Calculated properties

Boltzmann equation in r2SCAN+rVV10 gives Cd2ZnAsI3 [Pm] a fractional contribution of intermode tunnelling to κ_ph at T = 300 K from the phonon Boltzmann equation in r2SCAN of 12.43 %, a ratio of maximum to minimum directional lattice thermal conductivity at 300 K from the Boltzmann transport equation with the r2SCAN functional of 2.04, a smallest eigenvalue of the κ_L tensor at 300 K (r2SCAN-BTE) of 0.39 W/(m·K), a mean ratio of phonon line width to phonon frequency at 300 K (DFT-BTE, r2SCAN) of 5.71 % and an average lattice thermal conductivity at 300 K from the Boltzmann transport equation with r2SCAN of 0.62 W/(m·K).

r2SCANh gives Ca3HgTi4O12 [P42mc] a magnetic moment per atom of 0.00 Bohr magnetons per atom.

r²SCAN predicts that the (191) surface of Cr9C7N2 [Amm2] (no spin) has a surface energy per unit area of 3.57 J m⁻².

r²SCAN predicts that Zn4Zr3TiN8 [P3m1] has a magnetic moment per atom of 0.00 Bohr magnetons per atom.

r2SCAN+rVV10 predicts that Ru2HfGe [Fm-3m] has a cell volume per atom of 14.9 Å3/atom.

r²SCAN predicts that a (01-12)-oriented RaSnF6 surface [R-3] has a surface energy per unit area of 0.43 J m⁻².

r²SCAN predicts that Na7Ca2Pd [P4/mmm] has a smallest principal plasma frequency ħω_p of 4.49 eV, an ω_p,mid/ω_p,max (principal values) of 0.95, a fraction of incident solar radiation absorbed by a flat surface of 12 %, a visible light transmittance of a film 10 nm thick of 75 %, a −Re(ε)/Im(ε) at a wavelength of 633 nm of 6.34 and a spectral reflectance at 633 nm of 91 %.

HSE06+D3 gives InBS2 [I4/mcm] a magnetic moment per atom of 0.00 Bohr magnetons per atom.

r2SCAN, averaged at 300 K, over all directions predicts that Ge3SiO8 [Immm] has an avg. m_h* of 1.37 m_e.

r²SCAN predicts that the (110) surface of LiBa2C3F [P4/mbm] (remark: perhaps lowered by a distortion) has a surface energy per unit area of 0.74 J m⁻².

HSE06 with spin-orbit coupling where it matters, at 300 K gives ZnSnN2 [P-4m2] an electron density-of-states effective mass (HSE06) of 0.11 m_e.

r²SCAN gives Ba7Ru2O12 [P21212] (temperature: 300) (remark: without scattering by spins) a lattice thermal conductivity along the most conductive direction at 300 K (BTE, r2SCAN) of 1.53 W/(m·K), a Tr(κ_L)/3 of the isotopically pure material at 300 K (BTE, r2SCAN functional) of 1.32 W/(m·K), a lattice contribution to the thermal conductivity along a at 300 K (Boltzmann transport, r2SCAN functional) of 1.53 W/(m·K), a b-axis lattice thermal conductivity at 300 K from the Boltzmann transport equation with r2SCAN of 1.26 W/(m·K) and a c-axis phonon thermal conductivity κ_ph at T = 300 K (Boltzmann transport equation, r²SCAN meta-GGA) of 1.17 W/(m·K).